Calculated properties

orthorhombic GeMgN2 (space group Pna21, No. 33), iridium substitutional on germanium (Ir(Ge)), 1 in every 8 substituted by r2SCAN meta-GGA (remark: doubtful: two programs disagree under PBEsol) => substitution energy 4.93 eV
ordered PbS0.75Se0.25(100) surface (space group P21/m, No. 11), 7.9 Å thick by MS2 => electron affinity 3.33 eV
ordered Sc0.25Ga0.5Al0.25N (space group Pm, No. 6), lead substitutional on scandium (Pb(Sc)), 1 in every 4 substituted by vdW-DF-C09 => net spin moment of the cell 0.926 μB, largest spin moment on one atom 0.204 μB
BrO2SrTl(010) surface (space group P21/m, No. 11), 8.7 Å thick by LAK => electron affinity 3.27 eV
GeSi5(010) surface (space group P21/m, No. 11), 5.8-Å-thick slab passivated with hydrogen by mBEEF (remark: doubtful: it includes the strain energy of another functional's geometry) => surface energy relative to the bulk and H2 molecules 0.083 J/m²
Cd2P3I (space group C2/c), (010) surface, 9.3 Å film by optB86b-vdW (remark: doubtful: it includes the strain energy of another functional's geometry) => surface energy 0.89 J/m2
hcp Ru (space group P63/mmc, No. 194), substitutional arsenic (As(Ru)), 1 in every 36 substituted by HSEsol => density of states within about 0.4 eV of the Fermi level 0.610 states/eV per atom
NiPd7Cu2Ag2 (space group P1) by DFT (PBEsol) => density 11.26 g/cm³, mean distance to the nearest neighbour 2.630 Å, lattice constant a 4.720 Å, lattice constant b 5.969 Å, lattice constant c 6.641 Å, mean distance from Pd to its 12 nearest neighbours 2.717 Å
GeSe3Sn (space group P-31m, No. 162), bismuth substitutional on tin (Bi(Sn)), 1 in every 6 substituted by HSE06 hybrid DFT (remark: doubtful: it includes the strain energy of another functional's geometry) => substitution energy -0.44 eV
AuNi2Sn4(11-20) surface (space group R-3m, No. 166), 4.2 Å thick by SevenNet-0 (machine-learned potential) => surface energy 0.55 J/m2
CuMg5Rh6 (space group C2/m, No. 12), palladium substitutional on rhodium (Pd(Rh)) (next to 2 Cu, 6 Mg and 6 Rh), 1 in every 12 substituted by DFT (PBEsol) => density of states within about 0.4 eV of the Fermi level 0.840 states/eV per atom
CrB-type GeSr(001) surface (space group Cmcm, No. 63), 14.5 Å thick by vdW-DF3-opt2 (remark: doubtful: it includes the strain energy of another functional's geometry) => surface energy 0.70 J/m2
Se (space group Pm-3m, No. 221), substitutional bromine (Br(Se)), 1 in every 32 substituted by r2SCAN meta-GGA => lattice constant a 2.825 Å, mean distance from the doped site to its 6 nearest neighbours 2.995 Å, change in volume per atom 1.100 %
InTe (space group R-3m, No. 166), two-dimensional crystal, 2L by DFT-LDA => electron affinity 4.24 eV
Ga2LaSc (space group P4/mmm, No. 123), lithium substitutional on gallium (Li(Ga)), doped with 25% lithium by HISS => density of states within about 0.4 eV of the Fermi level 0.468 states/eV per atom
InO6V3 (space group R3, No. 146) by HSE06 hybrid DFT => largest spin moment on one atom 1.894 μB